Calculated properties

| formula | space group | functional | result |
|---|---|---|---|
| AlGa2Hf6 | No. 189 | DFT (r2SCAN) | average QTAIM charge of Hf 0.84 e; average QTAIM charge of Ga -1.71 e; average QTAIM charge of Al -1.62 e |
| C16H14I2N2 | No. 14 | r2SCAN+rVV10 | average QTAIM charge of C 0.09 e; average QTAIM charge of H 0.05 e; average QTAIM charge of N -1.25 e; average QTAIM charge of I 0.14 e |
| WLi2SiN4 | No. 82 | DFT (r2SCAN) | average QTAIM charge of Li 0.89 e; average QTAIM charge of W 2.53 e; average QTAIM charge of Si 3.17 e; average QTAIM charge of N -1.87 e |
| tetragonal NbGdO4 | - | DFT (r2SCAN) | average QTAIM charge of Gd 2.25 e; average QTAIM charge of Nb 2.78 e; average QTAIM charge of O -1.26 e |
| NpNiRbSe3 | No. 11 | r2SCAN+rVV10 | average QTAIM charge of Rb 0.81 e; average QTAIM charge of Ni 0.44 e; average QTAIM charge of Np 1.82 e; average QTAIM charge of Se -1.02 e |
| AuCuCa4 | No. 15 | DFT (r2SCAN) | average QTAIM charge of Ca 1.20 e; average QTAIM charge of Cu -2.16 e; average QTAIM charge of Au -2.63 e |
| MgNa2GeS4 | No. 82 | DFT (r2SCAN) | average QTAIM charge of Na 0.87 e; average QTAIM charge of Mg 1.67 e; average QTAIM charge of Ge 1.47 e; average QTAIM charge of S -1.22 e |
| WPd4Cu | Pmmm | DFT (r2SCAN) | average QTAIM charge of W 0.97 e; average QTAIM charge of Pd -0.30 e; average QTAIM charge of Cu 0.24 e |
| Ag6LaF12 | No. 148 | DFT (r2SCAN) | average QTAIM charge of Ag 1.05 e; average QTAIM charge of La 2.35 e; average QTAIM charge of F -0.72 e |
| PtNiY2 | No. 38 | DFT (r2SCAN) | average QTAIM charge of Y 1.63 e; average QTAIM charge of Ni -1.27 e; average QTAIM charge of Pt -1.99 e |
| InTlCd2La4 | No. 166 | DFT (r2SCAN) | average QTAIM charge of La 1.20 e; average QTAIM charge of Cd -0.96 e; average QTAIM charge of Tl -1.48 e; average QTAIM charge of In -1.42 e |
| CaRh2In | Fm-3m | DFT (r2SCAN) | average QTAIM charge of Ca 1.27 e; average QTAIM charge of Rh -0.84 e; average QTAIM charge of In 0.41 e |
| HfZrTa2Sn2 | I4mm | DFT (r2SCAN) | average QTAIM charge of Hf 1.30 e; average QTAIM charge of Zr 1.32 e; average QTAIM charge of Ta 0.19 e; average QTAIM charge of Sn -1.50 e |
| Ni3La2As | No. 69 | DFT (r2SCAN) | average QTAIM charge of La 1.49 e; average QTAIM charge of Ni -0.63 e; average QTAIM charge of As -1.10 e |
| CoMn3 | No. 2 | DFT (r2SCAN) | average QTAIM charge of Mn 0.17 e; average QTAIM charge of Co -0.51 e |
| Ga2Cu2La | No. 129 | DFT (r2SCAN) | average QTAIM charge of La 1.54 e; average QTAIM charge of Cu -0.52 e; average QTAIM charge of Ga -0.24 e |
| BaCu2GaSn | P4/nmm | DFT (r2SCAN) | average QTAIM charge of Ba 1.23 e; average QTAIM charge of Cu -0.39 e; average QTAIM charge of Ga -0.22 e; average QTAIM charge of Sn -0.23 e |
| FeLaCaO4 | No. 20 | r2SCAN+U | average QTAIM charge of Ca 1.59 e; average QTAIM charge of La 2.11 e; average QTAIM charge of Fe 1.87 e; average QTAIM charge of O -1.39 e |
| PbCs2O2 | No. 2 | r2SCAN+rVV10 | average QTAIM charge of Cs 0.79 e; average QTAIM charge of Pb 1.00 e; average QTAIM charge of O -1.29 e |
| Sc2Ru | I4/mmm | DFT (r2SCAN) | average QTAIM charge of Sc 1.31 e; average QTAIM charge of Ru -2.61 e |
| Bi2CeTl3Se6 | No. 12 | r2SCAN+rVV10 | average QTAIM charge of Tl 0.55 e; average QTAIM charge of Ce 1.79 e; average QTAIM charge of Bi 1.15 e; average QTAIM charge of Se -0.96 e |
| Rb5ThF9 | Cmc21 | DFT (r2SCAN) | average QTAIM charge of Rb 0.90 e; average QTAIM charge of Th 3.00 e; average QTAIM charge of F -0.83 e |
| Al2Si2O9H4 | No. 9 | r2SCAN+rVV10 | average QTAIM charge of Al 2.60 e; average QTAIM charge of H 0.60 e; average QTAIM charge of Si 3.35 e; average QTAIM charge of O -1.59 e |
| Sc2HfZr4Ti | P4/mmm | DFT (r2SCAN) | average QTAIM charge of Sc 1.16 e; average QTAIM charge of Hf -0.87 e; average QTAIM charge of Zr -0.28 e; average QTAIM charge of Ti -0.33 e |